Calculations on the (101) surface of LaCoSb2 in P4/nmm (11.9 Å film) with GGA-PBEsol yield a surface energy γ of 0.85 J/m².
Calculations on tetragonal ADA (H6AsNO4) with revM11 yield a computed largest energy gap near the Fermi level of 11.64 eV and a computed energy separation between the highest filled and lowest empty states of 11.64 eV.
With GGA-PBEsol, we obtain for Pd substituting for Pt in Mg2Sc3Pt3 in P63/mcm (1 in 12) a density of states within about 0.4 eV of the Fermi energy of 0.713 states/eV per atom.
Calculations on a neutral Ba vacancy (14-fold site) in Ba2ZrTiN4 in P4mm (32-atom cell) with GGA-PBEsol (remark: doubtful) yield a total spin magnetic moment of the cell of 0.194 μ_B and a largest single-site spin moment (m_max) of 0.026 μ_B.
With r2SCAN+SOC, we obtain for a neutral Pt vacancy (9-fold site) in CaPt3P in C2/m (30-atom cell) a density of states within about 0.4 eV of the Fermi energy of 0.369 states/eV per atom.
With HSE06 hybrid DFT, we obtain for tetragonal BaMg2AgSi in I4mm, no. 107 a density of states within about 0.4 eV of the Fermi energy of 0.380 states/eV per atom.
Calculations on a Sb_Sn center in tetragonal SrMg2SnSi in I4mm, no. 107 (substitution level 1/5) with OFR2 (remark: doubtful: it includes the strain energy of another functional's geometry) yield a ΔE_sub of -0.28 eV.
Calculations on the monoclinic ordered Ga0.6Al0.4P0.2As0.8 (010) surface in Cm, no. 8 (film thickness 6.0 Å) with DFT-LDA yield an E_vac − E_VBM of 5.47 eV.